Computed values

According to r2SCAN, sulfur-doped SnO₂ (space group P42/mnm) with 2.08% of the oxygen substituted (1.1×10²¹ dopant atoms/cm³) (periodic array of neutral dopants, at the undoped r2SCAN lattice, site symmetry m, no spin-orbit coupling) (remark: not checked against measurements; another form is close in energy, and other methods may prefer it) has an EC(doped) − EC(undoped) with the host cores aligned of 0.111 eV, an unfolded spectral weight of the conduction band minimum of 97 % and a proportion of the CBM wavefunction residing on S of 1.7 %.
At the HSE06 on r²SCAN geometries level, Ga-doped 4H-SiC (P6₃mc, 1.0×10²¹ cm⁻³, 2.08% of C sites substituted) (neutral dopant in a periodic supercell, hexagonal site with 4 Si neighbors, undoped r2SCAN lattice parameters, 3m site symmetry, without SOC) (remark: not checked against measurements; another form is close in energy, and other methods may prefer it) shows an EC(doped) − EC(undoped) with the host cores aligned of 0.004 eV, an unfolded spectral weight of the conduction band minimum of 97 %, a proportion of the CBM wavefunction residing on Ga of 2.3 % and a conduction-band-edge spin splitting ΔEc (minority − majority) of 0.010 eV.
At the HSE06 on r²SCAN geometries level, the monoclinic β polymorph of Ga₂O₃ (C2/m) with O-site S doping (site fraction 2.78%, dopant density 1.6×10²¹/cm³) (periodic array of neutral dopants, site beside 3 Ga (1 of them tetrahedral), at the undoped r2SCAN lattice, no spin-orbit coupling) (remark: not checked against measurements) shows an EC(doped) − EC(undoped) with the host cores aligned of 0.132 eV, an unfolded spectral weight of the conduction band minimum of 97 % and a proportion of the CBM wavefunction residing on S of 1.7 %.
According to HSE06 on r²SCAN geometries, N-doped 4H-SiC (P6₃mc, 1.3×10²¹ cm⁻³, 2.78% of Si sites substituted) (periodic neutral impurity centers of C1h symmetry, pseudo-cubic site with a first shell of 4 C, pristine r2SCAN lattice vectors, non-SOC calculation) (remark: not checked against measurements; another form is close in energy, and other methods may prefer it) has an EC(doped) − EC(undoped) with the host cores aligned of -0.035 eV, an unfolded spectral weight of the conduction band minimum of 61 %, a proportion of the CBM wavefunction residing on N of 8.1 % and a conduction-band-edge spin splitting ΔEc (minority − majority) of -0.253 eV.
According to TASK on r²SCAN geometries, cubic SiC (3C, F-43m) with 3.12% of the silicon atoms replaced by indium (1.5×10²¹ cm⁻³) (neutral dopants arranged periodically, fixed undoped r2SCAN cell, without spin-orbit interaction) (remark: not checked against measurements; its carriers are neither clearly free nor bound) has an EC(doped) − EC(undoped) with the host cores aligned of 0.120 eV, an unfolded spectral weight of the conduction band minimum of 96 %, a proportion of the CBM wavefunction residing on In of 3.3 % and a conduction-band-edge spin splitting ΔEc (minority − majority) of 0.003 eV.
At the r2SCAN level, B-doped 4H-SiC (P6₃mc, 1.3×10²¹ cm⁻³, 2.78% of C sites substituted) (periodic supercell, dopant charge state q = 0, k site next to 4 Si, undoped r2SCAN cell parameters, site point group 3m, SOC not included) (remark: not checked against measurements; another form is close in energy, and other methods may prefer it; its carriers are neither clearly free nor bound) shows an EC(doped) − EC(undoped) with the host cores aligned of 0.086 eV, an unfolded spectral weight of the conduction band minimum of 99 %, a proportion of the CBM wavefunction residing on B of 0.8 % and a conduction-band-edge spin splitting ΔEc (minority − majority) of 0.007 eV.
According to LAK on r²SCAN geometries, InGaZnO4 (R3m) with La on 25% of the Zn sites (3.1×10²¹ cm⁻³) (crystal with Ga and Zn in separate layers, periodic array of neutral dopants, at the undoped r2SCAN lattice, no spin-orbit coupling) (remark: not checked against measurements) has an EC(doped) − EC(undoped) with the host cores aligned of 0.084 eV, an unfolded spectral weight of the conduction band minimum of 87 % and a proportion of the CBM wavefunction residing on La of 2.3 %.